DFT results

Formula & Space group & Theory & Calculated bandgap [eV] \\
\hline
C$_4$H$_{12}$N$_6$NiS$_2$ & P2$_1$/c & HSE06 & 3.6 \\